Calculated properties

Within PBEsol, tetragonal As<sub>4</sub>In<sub>5</sub>P (1 0 0) [I-4, no. 82] (4.8 Å thick film) is found to have an IP of 4.67 eV.
orthorhombic AlAs<sub>2</sub>Ga<sub>2</sub>Sb (0 1 0) [Imm2, no. 44] (6.2 Å thick film) was studied in LAK, where its IP equals 4.96 eV.
Within HSE06@PBE, a sheet of HgSO4 is found to have an IP of 8.69 eV.
Within r2SCAN, rhombohedral MgO<sub>2</sub>Zn (11-20) [R-3m, no. 166] (4.5 Å thick film) is found to have an IP of 4.53 eV.